thallium lanthanum tin chloride (TlLaSnCl₆) [P3̄1c, trigonal]
functional: r2SCAN+rVV10
Sn 5s orbital occupancy per atom: 2.0
occupied Sn 5s band center relative to the valence band maximum: -4.42 eV
Sn 5p orbital occupancy per atom: 1.3
Cl 3p orbital occupancy per atom: 5.4
occupied Cl 3p band center relative to the valence band maximum: -2.56 eV

CmFeAsO [P4/nmm, tetragonal]
functional: r²SCAN
splitting between the top valence band and the next same-spin band: 0.87 eV

Sr₂AgAu intermetallic [P2₁/m, monoclinic]
functional: r²SCAN
Ag 4d orbital occupancy per atom: 9.9
barycentre of the filled part of the Ag 4d band referenced to the Fermi energy: -5.11 eV
Au 5d orbital occupancy per atom: 9.9
barycentre of the filled part of the Au 5d band referenced to the Fermi energy: -4.65 eV

Mg4RhPdGe2 [P-6m2]
functional: r²SCAN
ρλ figure of merit along the worst transport axis: 503 ×10⁻¹⁶ Ω m²